Computed values

Task: estimate the HSE result for interstitial carbon near the 4H-SiC(1-100)/SiO2 interface (1.2 Å into amorphous SiO2 from interface 2, bonded to 1 C + 3 Si at charge +2 and to 4 Si at charge -2) (remark: one site in one model; the defect moves or rebonds away from this site; this method missed its lab check).
Answer: C-13 A_iso for the atom with the most unpaired spin in the +1 charge state 79.0 MHz

Task: estimate the r²SCAN result for F_i in Au (Fm-3m) (most favorable position, F 4-fold coordinated by Au, with respect to F in gaseous F2) (remark: not checked against measurements).
Answer: energy of solution ΔE_sol (ZPE not included) -0.20 eV and dissolution energy including zero-point vibrational energy -0.18 eV

Q: What does r²SCAN give for Ga at the Σ3 (111)[1-10] symmetric tilt grain boundary in bcc Mo (substituting for Mo 1.9 Å from the boundary plane, one solute atom per 0.69 nm²) (remark: this method missed its lab check)?
A: The segregation energy relative to a substitutional site in bulk Mo (negative = favorable segregation) is -0.15 eV.

Task: estimate the HSE result for Hf on Al's site next to Mg on Al's site in α-Al2O3 (R-3c) (charge -1, spin 1/2, about C3 symmetry, nucleus: O with 4 Al at 1.86 to 1.98 Å, 3.37 Å from the atom with the most spin, mean of 3 alike).
Answer: isotropic ¹⁷O hyperfine constant A_iso -18.1 MHz, anisotropic part b of the ¹⁷O hyperfine interaction (A∥ = a_iso + 2b) -1.50 MHz, nuclear quadrupole coupling constant of ¹⁷O 2.30 MHz, η_Q 0.37, spin density integrated over the atom's Voronoi cell 0.027 electrons and site-projected net spin of s character (PAW sphere) 0.002 electrons

Task: estimate the r²SCAN result for an O atom (bonded to 4 Ga; 2.62 Å from the defect) at an O vacancy holding two H (charge +2; as one H on metal and a hydroxyl; the missing O was bonded to 1 In, 2 Ga and 1 Zn; nearest metals Ga at 1.8 Å, Ga at 2.3 Å, In at 2.4 Å, Zn at 2.8 Å and Ga at 3.4 Å) in amorphous In-Ga-Zn oxide (In:Ga:Zn = 2:3:1) (remark: not checked against measurements; a learned potential made the glass; without the cell's charged background, about 0.2 eV higher per unit of positive charge; with the core hole its sign may differ).
Answer: ΔE_B(O 1s, initial state) with respect to the pristine-film O average 0.39 eV and O 1s binding energy shift without final-state effects, relative to the same atom in the absence of the defect 0.23 eV

Task: estimate the r²SCAN result for BaTiO3 (P4mm) (tetragonal perovskite structure, in tension along [111], other stresses relaxed) (remark: in r2SCAN the structure is unstable, or nearly so, even before it's strained; the structure may change to another form before the highest stress).
Answer: true tensile stress σ at ε = 8.4% 11.8 GPa, true tensile stress σ at ε = 8.8% 11.9 GPa, true tensile stress σ at ε = 10% 12.4 GPa, true tensile stress σ at ε = 11.2% 12.6 GPa, true tensile stress σ at ε = 11.9% 12.8 GPa and true tensile stress σ at ε = 12.5% 12.7 GPa

Q: What does r²SCAN give for In-site Cd in the core of the 90° In-core Shockley partial in InP (F-43m) (Burgers vector 1/6⟨112⟩, line along ⟨110⟩, glide plane (111), core structure: glide set, with the double-period reconstruction, one defect per 16.7 Å of line) (remark: this method missed its lab check in Si; includes the potential of a charged line, which depends on the cell)?
A: The defect–dislocation interaction energy, attraction counted as positive, Fermi energy 0.54 eV above the valence band edge is 0.76 eV and the defect–dislocation interaction energy, attraction counted as positive, Fermi energy 1.03 eV above the valence band edge is 0.00 eV.

Q: What does LAK on r2SCAN geometries give for an In atom (bonded to 6 O; 3.33 Å from the defect) at interstitial H (charge -1; as H on metal; nearest metals In at 1.8 Å, In at 1.9 Å, In at 2.9 Å, In at 3.2 Å and In at 3.3 Å) in indium gallium oxide (amorphous, 3 In per 1 Ga) (remark: such values missed their lab check, which had only other elements; a learned potential made the glass; usually not the lowest form at this charge)?
A: The indium-115 quadrupolar coupling C_Q is 121 MHz.

Task: estimate the HSE06//r2SCAN+rVV10 result for β-Si3N4(0001) (6.0 OH nm⁻², 6.0 NH nm⁻²) covered with 5.3 nm⁻² of adsorbed HF (cell area 1.50 nm²) (remark: a rebuilt layer, which a real surface needn't reach; the starting surface has a lower form).
Answer: vacuum-level shift ΔE_vac from the unmodified surface, with the slab-interior potential as reference -1.09 eV

Task: estimate the r2SCAN with half a core hole result for an O atom (neighbours Ga at 1.81 Å (which has 4 O), In at 2.09 Å (6 O), In at 2.14 Å (6 O)) in a-InGaZnO4 obtained at a quenching rate of 270 K ps⁻¹ (quenched structure 6, no defects, broadening of 1 eV, energy axis shifted so the ZnO peak matches experiment) (remark: such values missed their lab check; a learned potential made the glass).
Answer: O K-edge XANES onset energy at σ = 0.25 Mb 532.19 eV, centre of gravity of the oxygen K-edge X-ray absorption spectrum over 528–548 eV 538.76 eV, photon energy of the 1st of 2 absorption maxima at the oxygen K edge 534.7 eV and O K-edge absorption peak energy (2nd of 2 peaks) 539.3 eV

Q: What does r2SCAN+rVV10//rev-vdW-DF2 give for the reaction Cu(Me-amd)* → Cu* + Me-amd* on Al/Cu-terminated η2-CuAl(001) (axes b < c < a) (Me-amd: N,N'-dimethylacetamidinate) (remark: the same calculation in rev-vdW-DF2 missed its lab check)?
A: The forward barrier E_a,fwd, referenced to the adsorbed reactant is 0.68 eV and the E_TS − E(gas-phase reactant) is -4.28 eV.

Task: estimate the GGA-PBEsol result for WC (P-6m2) (isostructural with WC, stretched biaxially to equal strains in the (10-10) plane, thickness free to change) (remark: past the first instability in r2SCAN).
Answer: mean in-plane true stress σ_∥ (biaxial ε = 12%) 66.2 GPa, mean in-plane true stress σ_∥ (biaxial ε = 14%) 69.6 GPa, mean in-plane true stress σ_∥ (biaxial ε = 16%) 70.6 GPa, mean in-plane true stress σ_∥ (biaxial ε = 17%) 70.5 GPa and mean in-plane true stress σ_∥ (biaxial ε = 18%) 67.9 GPa

Q: What does r2SCAN+rVV10 give for SiH2Cl2 on sphalerite-type ZnS(110) with one H2S per top Zn, a third of which are split into SH and H (0.82 intact molecules per nm²)?
A: The minimum non-bonding separation of adsorbate Si from surface S is 3.46 Å, the maximum adsorption-induced Si–Cl bond length change is 0.022 Å and the maximum adsorption-induced Si–H bond length change is -0.003 Å.

Q: What does HSE06-D3(BJ)//r2SCAN+rVV10 give for the etch step Cl2(g) → Cl (on its neighbour Ge) + Cl (on the site's own Ge), with the surface's Ge-Ge (the named bond) parted (the first reaction of Cl2 near the Ge-Ge back bond of (*Ge)2GeF2; once the site has reacted with 1 F2) on Ge(111) with every top Ge atom bearing a single F (cell area 1.25 nm²) (remark: r2SCAN+rVV10 missed its lab check on barriers; an adsorbed atom starts beneath the surface; another bond may react more easily)?
A: The energy barrier from the adsorbed state is 0.98 eV, the E_TS − E_separated reactants is 0.76 eV, the reverse activation barrier, E_a,rev is 2.22 eV and the maximum energy climb along the reaction path, from any state to a later one is 0.98 eV.

Q: What does PW6B95-D3(BJ)//ωB97X-D3(BJ) give for the gas-phase oxidative addition TaHCp2 + CH3OH → TaH2(CH3O)Cp2 (remark: the same calculation in ωB97M-V missed its lab check on activation energies; strong spin-orbit coupling is left out)?
A: The Δ‡H at 298 K (singlet PES, referenced to separated reactants) is -11.0 kJ/mol.

Task: estimate the r2SCAN+rVV10 result for single Cs atom on a pristine 2D InSe sheet, one monolayer thick and freestanding (remark: this method missed its lab check; may not be converged).
Answer: E_bind at the most favourable binding site, free-atom reference, positive when bound 1.88 eV, transition-state energy for penetration relative to the free atom 1.28 eV, relative energy of the deepest site (zero: Cs atom in its bulk) -1.10 eV and transition-state energy of through-layer migration, bulk cesium as reference 2.06 eV

Q: What does r2SCAN+rVV10 give for a top Zr atom (originally bonded to 6 F) carrying 3 acnac (the surface has 3 F fewer; acnac = 4-iminopent-2-en-2-olate) on ZrF4(100) in the β phase (cell area 1.54 nm²) (remark: a state may be metastable; crowded by its periodic images)?
A: The q_Bader(Zr) is 2.73 e, the overall QTAIM (Bader) charge of the ligands is -1.56 e, the Δz(Zr), outward positive is 1.87 Å, the length of the shortest bond between Zr and a surface atom is 2.20 Å and the number of bonds still linking the Zr atom to the surface is 2.

Task: estimate the HSE06 on r2SCAN geometries result for an O atom (bonded to 1 In and 3 Zn; 3.43 Å from the defect) at interstitial H (charge +1; as a hydroxyl; nearest metals Zn at 2.3 Å, Zn at 2.4 Å, Zn at 2.8 Å, Zn at 2.8 Å and Zn at 2.8 Å) in indium zinc oxide (amorphous, 1 In per 5 Zn) (remark: such values missed their lab check; a learned potential made the glass; the sign means little, as η is near 1).
Answer: ¹⁷O NMR quadrupolar coupling parameter C_Q -2.51 MHz

Task: estimate the r²SCAN result for Cu_Zn in MgZn7Se8 (F-43m) (ordered alloy, Wyckoff position 4b, coordinated by 4 Se at an average distance of 2.47 Å).
Answer: no. of unpaired e⁻ (charge 0) 1 and no. of unpaired e⁻ (charge -1) 0.0

Q: What does RPBE give for a single Al adatom on 1.5% biaxially tensile-strained Ir(111) (remark: the same calculation in r2SCAN+rVV10 missed its lab check on metal adatoms)?
A: The E_ads (vs. isolated atom, negative = bound) is -4.090 eV.

Task: estimate the harmonic transition-state theory on optB88-vdW//rev-vdW-DF2 result for the reaction SiH3N(CH3)2* → N(CH3)2* + SiH3* on Si-terminated NiSi2(111) precovered with 3.5 N(CH3)2 per nm² (A = 1.15 nm²) (remark: the same calculation in rev-vdW-DF2 missed its lab check on clean surfaces' barriers; the layer rearranges into a higher form than its reference, and a lower one may exist; may be too fast, as any rise to the separated fragments isn't counted).
Answer: log10 of the forward rate coefficient in s⁻¹ at 200 °C -7.0, log10 of the forward rate coefficient in s⁻¹ at 300 °C -4.2, log10 of the forward rate coefficient in s⁻¹ at 400 °C -2.1 and log10 of the reactive sticking probability at 300 °C, assuming no blocking by the layer -15.0

Q: What does r²SCAN give for ZrO2 (P21/c) (baddeleyite-type, a < b < c setting, β = 99°, fully relaxed uniaxial tension in the [100] direction)?
A: The Young's modulus E in the linear elastic regime is 215 GPa.

When SiC (3C, F-43m) is measured, the defect level above the valence band is 0.3 eV (for B, acceptor, shallow level) and the defect level above the valence band is 0.7 eV (for B, acceptor).
Q: What does r2SCAN with HSE06 band edges + a polaron self-interaction correction give for B on Si's site in 3C-SiC (F-43m) (remark: may be too deep; this method missed its lab check)?
A: The acceptor ionization energy (0/-) is 0.47 eV and the charge-state transition level (0/-) under the CBM is 1.76 eV.

Q: What does RPBE//rev-vdW-DF2 give for dissociation of adsorbed WO2Cl2 into WO2Cl* and Cl* on Si-terminated WSi2(112) (tetragonal phase) bearing 4.8 CH3 per nm² (A = 1.24 nm²) (remark: the surface itself rearranges; the layer rearranges into a higher form than its reference, and a lower one may exist; the barrier may be far too high, as the path may not begin at the reactant's lowest pose; the saddle has no imaginary mode on a rigid slab; the reactant is unbound in this method, so this means little)?
A: The forward barrier E_a,fwd, referenced to the adsorbed reactant is 0.82 eV.